We ran rev-vdW-DF2 on solid Si3O2Cl8 (SMILES Cl[Si](Cl)(Cl)O[Si](Cl)(Cl)O[Si](Cl)(Cl)Cl) (molecular crystal, space group Pnma, Z = 4) and found that its average silicon–chlorine bond length is 2.032 Å, its average silicon–oxygen bond length is 1.625 Å, its nearest Cl–Cl distance between neighbouring molecules is 3.45 Å, its shortest intermolecular Cl···Si distance is 3.84 Å and its shortest intermolecular Cl···O distance is 3.41 Å.

We ran ωB97M-V/SMD//B3LYP-D4 on the first intermediate in the aqueous cleavage of the Si-H bond of SiH(GeH3)F-H (a cluster model of SiGe) by OH⁻ (3 further explicit waters, etchant at 1 mol/L, associative path; at this point: adduct) and found that its Wiberg bond index of the Si–H bond to the leaving group is 0.89, its intrinsic atomic orbital (IAO) charge on the Si center is 0.96 e, its intrinsic atomic orbital (IAO) charge of the departing hydrogen is -0.20 e and its bond order (Wiberg) of the new Si–O linkage is 0.52.

We ran ωB97M-V//ωB97X-D3(BJ) on loss of H2O⁺ from gaseous Ni(CO)2(OH2)⁺ to leave neutral Ni(CO)2 (remark: not checked against measurements; unsure, as CCSD(T) disagrees; the double hybrid and the other functionals disagree) and found that its ΔE of dissociation at 0 K is 6.50 eV.

We ran transition-state theory on ωB97M-V//r²SCAN+rVV10 on the reaction Mo(CO)6 → Mo(CO)5* + CO at a full inhibitor layer of pivalic acid (bound by tBuCOOH + OH* → C5H9O2* + H2O; 2.8 per nm²), less one molecule per cell, on OH-terminated amorphous SiO2 (4.1 OH nm⁻²) (1.45 nm² supercell, gas pressure 10 Pa) (remark: not checked against measurements; one patch of a glass that a learned potential made; the slab has a lower form; with estimated vibrations) and found that its log10 of the rate constant from the adsorbed state in s⁻¹ at 250 °C is 0.5.

When the (010) 180° domain wall in orthorhombic Pca21 ZrO2 (with the tetragonal pattern reversed and the polar layers shifted by half a cell, strained across the polar axis by -1.5% along a and 0% along b) is calculated with r²SCAN+rVV10 (remark: not checked against measurements), the domain-wall energy is 209.7 mJ/m², the energy barrier for collective wall migration by one step (O remains in its cation tetrahedron) is 312.7 mJ/m², the zero-barrier field for whole-wall motion (T = 0 K, oxygen remaining in its tetrahedral cation cage) is 14 MV/cm, the polarisation change across the wall, with oxygen remaining in its cation tetrahedron is 112.0 μC cm⁻² and the domain-wall expansion (wall-normal) is 3 pm.

We ran rev-vdW-DF2 on the reaction Rh(EtCp)(chd)* → Rh(EtCp)* + chd* on Rh(211) (chd: 1,3-cyclohexadiene) (remark: this method puts whole depositions too far uphill) and found that its reaction energy with each species adsorbed separately is -1.78 eV.

When an O atom (bonded to 1 In, 1 Ga and 1 Zn; 1.95 Å from the defect) at interstitial H (charge +1; as a hydroxyl; nearest metals Ga at 2.3 Å, Zn at 2.4 Å, Ga at 2.7 Å, Zn at 2.9 Å and Ga at 3.6 Å) in amorphous In-Ga-Zn oxide (In:Ga:Zn = 1:1:2) is calculated with DFT (r2SCAN) (remark: not checked against measurements; a learned potential made the glass; without the cell's charged background, about 0.2 eV higher per unit of positive charge; with the core hole its sign may differ), the initial-state ΔBE(O 1s) vs. the O mean in the defect-free film is -0.17 eV and the O 1s binding energy shift in the initial-state approximation, relative to the same atom without the defect is 0.19 eV.

When scission of surface-bound CC(O)CHC(CF2)O into surface-bound CHC(CF2)O and CCO on Cu(111) is calculated with r²SCAN+rVV10//rev-vdW-DF2 (remark: not checked against measurements), the reaction energy with each species adsorbed separately is -0.25 eV.

We ran optB88-vdW//rev-vdW-DF2 on MoH(ads) on Si-terminated MoSi2(112), tetragonal phase (remark: the same calculation in rev-vdW-DF2 missed its lab check) and found that its formation energy with respect to solid Mo and gas-phase H2 is 0.32 eV.

We ran ωB97M-V without VV10//ωB97X-D3(BJ) on gaseous In(NMe3) (name: (trimethylamine)indium) and found that its dipole moment is 3.84 D.

We ran rev-vdW-DF2 on an adlayer of SiF on Si-terminated NbSi2(10-12) (1.53 nm² cell) (remark: not checked against measurements; the surface itself rearranges; at best metastable in rev-vdW-DF2; lies above a mixture of thinner and denser layers in rev-vdW-DF2) and found that its average formation energy per adsorbate at a coverage of 12.4 nm⁻², relative to gas-phase HF, SiH4 and H2 is -1.22 eV.

We ran DFT (r2SCAN) on an In atom (bonded to 6 O; to 5 O without the defect; 3.09 Å from the defect) at an O vacancy (charge 0; the missing O was bonded to 3 In and 1 Zn; nearest metals Zn at 1.7 Å, In at 1.8 Å, In at 2.6 Å, In at 3.1 Å and In at 3.3 Å) in amorphous InGaZnO4 quenched at 3 K/ps (remark: not checked against measurements; a learned potential made the glass; with the core hole its sign may differ) and found that its initial-state ΔBE(In 1s) vs. the In mean in the defect-free film is -0.14 eV and its In 1s binding energy shift in the initial-state approximation, relative to the same atom without the defect is 0.12 eV.

We ran scalar-relativistic MP2 on a pair of neutral Ca and Cd atoms in vacuum (lowest electronic state found, head-on collision, vs. center-of-mass energy) (remark: not checked against measurements) and found that its r_min at 1000 eV is 0.597 Å and its r_min at 3000 eV is 0.406 Å.

When Ti(C2H4)CpCl2 adsorbed on Al-terminated Al3Ti(110) is calculated with rev-vdW-DF2 (remark: some starts fell apart, so it may be short-lived), the net adsorbate charge (Bader partitioning of the electron density) is -2.48 e, the adsorbate-induced work function change, one adsorbate per 1.87 nm² is -0.10 eV and the highest-frequency harmonic mode of the adsorbate is 3136 cm⁻¹.

When gaseous Ni(MeCp) (name: (methylcyclopentadienyl)nickel) is calculated with ωB97M-V//ωB97X-D3(BJ) (remark: not checked against measurements), the VEA is 0.51 eV.

We ran r²SCAN+rVV10 on P42/nmc tetragonal ZrO2, Sc on 6.25% of cation sites, compensating O vacancies on 1.56% of O sites (cell and ions relaxed to zero stress, single Zr30Sc2O63 SQS cell) and found that its volume per cation is 33.38 Å^3.

When an O atom (neighbours Ga at 1.80 Å (which has 4 O), Ga at 1.87 Å (4 O), Ga at 1.91 Å (5 O)) in amorphous In-Ga-Zn oxide (In:Ga:Zn = 1:2:1) (defect-free, quenched sample 1, 1 eV broadening, energy scale calibrated to ZnO's measured peak) is calculated with LAK with a full core hole on r²SCAN geometries (remark: such values missed their lab check; a learned potential made the glass), the O K-edge onset energy (σ = 0.25 Mb) is 533.10 eV, the O K-edge XAS intensity-weighted average energy (IWAE, 528–548 eV) is 539.01 eV, the 1st peak energy in O K-XANES (of 2 peaks) is 535.4 eV and the absorption peak position E_peak at the O K edge (peak 2 of 2) is 539.6 eV.

We ran PBEsol ΔSCF on HSE06 geometries on an O atom (bonded to 4 Al at 1.75 to 2.28 Å; 2.1 Å from the defect's centre; 5.5 Å into the amorphous Al2O3 from the interface) at an O vacancy (charge +2; 4.4 Å into the amorphous Al2O3 from the interface) in a stack of amorphous Al2O3 film on amorphous SiO2 (remark: atoms' shifts narrowly missed their lab check; one small model of the interface; includes a wider rearrangement of the stack; not converged with the cell's size) and found that its O 1s binding energy shift relative to the average inside the defect-free amorphous Al2O3 is 0.86 eV and its initial-state contribution to the O 1s core-level shift relative to the mean line position inside defect-free amorphous Al2O3 is 1.22 eV.

We ran DFT-PBEsol on In-doped rocksalt Ga0.75Sc0.25N with 12.5% of the cation sites substituted (cell and ions relaxed to zero stress, single Ga30Sc12In6N48 SQS cell) (remark: the same calculation in r2SCAN+rVV10 missed its lab check) and found that its energy relative to the wurtzite phase is 421.8 meV per formula unit.

We ran DD-r²SCAN on Si incorporated on the Ga sublattice in monoclinic Ga2O3 (global-minimum configuration found for each charge state) (remark: not checked against measurements) and found that its Ω_rel for q = +1 with E_F at the valence-band maximum is -4.4 Å^3, its relaxation volume ΔV_rel of the +1 charge state, Fermi energy at the conduction band edge is 2.8 Å^3, its slope of defect formation energy vs. (001) biaxial tensile strain, charge state +1, Fermi level at VBM is 70 meV/% and its strain sensitivity of the charged-state formation energy at the VBM, q = +1, uniaxial tensile stress along [100], signed per unit tensile strain is 5 meV/%.

When the CH3C(CH2)C(CH2)CH2* → CH2C(CH2)C(CH2)CH2* + H* step on ruthenium/silicon-terminated CsCl-type RuSi(110) is calculated with RPBE//rev-vdW-DF2, the energy barrier for the surface reaction from the adsorbed initial state is 0.93 eV.

When the precursor complex in the gas-phase ligand metathesis of BCl3 with SiH3N(CH3)2 giving BCl2N(CH3)2 and SiH3Cl (2S+1 = 1) is calculated with ωB97X-D3(BJ), the ΔS(298 K, 1 bar) relative to separated reactants is -192.5 J/(mol K) and the Hirshfeld partial charge summed over the first reactant's atoms is -0.34 e.

When the gas-phase ligand exchange Co(tmeda)Cl2 + BH3 → CoH(tmeda)Cl + BH2Cl (tmeda: tetramethylethylenediamine) is calculated with PBE0-D3(BJ)//ωB97X-D3(BJ) (remark: not checked against measurements), the heat of reaction ΔH at 298 K is 79.8 kJ/mol.

We ran r²SCAN+rVV10 on magnesium and hafnium co-doped GaN, hexagonal BN-like polymorph with planarity enforced, 12.5% and 12.5% of cation sites respectively (cell and ions relaxed to zero stress, single Ga36Mg6Hf6N48 SQS cell) (remark: not checked against measurements) and found that its energy relative to the wurtzite phase is 276.4 meV per formula unit.

We ran ωB97M-V/SMD//B3LYP-D4 with no outer waters and a literature proton hydration energy on the dissociation step [La(OH)2(H2O)5]⁺ = [La(OH)3(H2O)4] + H⁺ (aqueous) (remark: this method missed its lab check; the method's mean absolute error on like measurements is 4.1 log units) and found that its acidity constant pK_a at 25 °C is 14.8 and its standard reaction Gibbs energy at 25 °C is 84.4 kJ/mol.

When an O atom (bonded to 1 In and 2 Ga; 3.97 Å from the defect) at interstitial H (charge -1; as H on metal; nearest metals In at 1.9 Å, In at 1.9 Å, Ga at 2.5 Å, Ga at 2.6 Å and In at 3.2 Å) in amorphous In-Ga oxide (In:Ga = 2:1) is calculated with LAK on r²SCAN geometries (remark: such values missed their lab check; a learned potential made the glass; usually not the lowest form at this charge; includes a lasting rearrangement of the glass), the nuclear quadrupole coupling constant C_Q of ¹⁷O is 5.61 MHz.

We ran PBE0-D3(BJ)/SMD//B3LYP-D4 on the aqueous cleavage of the Si-O bond of Si(CH3)3-OSiH3 (a cluster model of a low-k organosilicate) by HCl (3 further explicit waters, etchant at 1 mol/L, its parts already together, direct path with no adduct) (remark: this method missed its lab check) and found that its free energy of activation ΔG_act (25 °C, max. rise from reactants or any prior minimum) is 95.3 kJ/mol and its log10 of the Eyring rate constant per bond (s⁻¹) at 25 °C and 1 M preassociated etchant is -3.9.

We ran DFT-PBEsol on B at the Cu(111)/β-Si3N4(0001) coincidence interface (one solute atom per 0.50 nm², with Si3N4 strained -0.3% and -0.3% to fit a 9:1 surface-cell match at 0° rotation) (remark: the same calculation in r2SCAN missed its lab check; an idealized interface, with no sites tried inside the Si3N4; the fracture surfaces are metastable; the conductor would break within itself first) and found that its effect of solute on work of separation, per solute atom, Rice-Wang (positive = cohesion-enhancing, negative = embrittling), Cu-side fracture surface carrying the solute is -0.07 eV.

When the first transition state in the aqueous oxidation of the Si-H bond of SiH2(GeH3)-H (a cluster model of SiGe) by peracetic acid (3 further explicit waters, etchant at 1 mol/L, multistep oxidation; at this point: Si-O forms and 2 H transfers) is calculated with ωB97M-V/SMD//B3LYP-D4, the Wiberg bond index of the Si–H bond to the leaving group is 0.89, the intrinsic atomic orbital (IAO) charge on the Si center is 0.63 e, the intrinsic atomic orbital (IAO) charge of the departing hydrogen is -0.18 e and the WBI(Si–O, forming) is 0.29.

When CH3 precursor or reactant on an unpassivated α-Al2O3(0001) surface (associative (non-dissociative) adsorption at 0.73 nm⁻²) is calculated with HSE06-D3//r²SCAN+rVV10 (remark: not checked against measurements), the E_ads (negative for stable adsorption) is -0.65 eV.

When the reaction Ru(tmm)(CO)3 → C7H5O3Ru* + H* (by C-H scission; Ru(tmm)(CO)3 = tricarbonyl(trimethylenemethane)ruthenium) at a full inhibitor layer of CF3COOH (bound by CF3COOH → C2O2F3* + ½ H2; 6.3 per nm²) on pristine Ru(0001) (1.57 nm² supercell, gas pressure 10 Pa) is calculated with transition-state theory on r²SCAN+rVV10 (remark: not checked against measurements; a surface atom is drawn up, over an unknown barrier; from a constrained structure, not a true saddle; the final products' energy is unknown; the inhibitors move aside, over an unknown barrier; with estimated vibrations), the log10 of the net turnover frequency in s⁻¹ at 150 °C, neglecting competing reactions is -79.0, the log10 of the net turnover frequency in s⁻¹ at 250 °C, neglecting competing reactions is -64.1 and the log10 of the net turnover frequency in s⁻¹ at 350 °C, neglecting competing reactions is -54.0.

We ran r²SCAN ΔSCF on r²SCAN+rVV10 geometries on a W atom (bonded to 5 Cl, and to O of the surface) of intact adsorbed WCl5 on Ir(111), with a quarter layer of O in fcc hollows (2×2) (coverage 0.98 per nm²) (remark: not checked against measurements; a bond of the surface opens; less sure for a transition metal in a compound) and found that its ΔBE(W 4f7/2) vs. W bonded to 6 F in gas-phase WF6, after adding the work function Φ of the adsorbate-free surface is -6.92 eV, its tungsten 4f7/2 chemical shift (initial-state part, relative to tungsten bonded to 6 F in WF6 vapour, after adding the work function of the surface without adsorbates) is -2.30 eV and its screening contribution ΔE_scr to the W 4f7/2 XPS shift from W with 6 F nearest neighbours in WF6 vapour, after adding the surface's pre-adsorption work function is -4.62 eV.